First-principles data

transition-state theory on rev-vdW-DF2//r2SCAN+rVV10 gives RuO4 adsorbed on SiOCH model surface of methylated a-SiO2 (2.8 Si-CH3/nm², 1.4 OH/nm²) (surface cell area 1.45 nm², p = 10 Pa) (remark: not checked against measurements; a lower, reacted state exists; one patch of a glass that a learned potential made; the slab may have a lower form) a log10 of the equilibrium fractional coverage by the intact molecule at 250 °C, ignoring reactions of -7.7.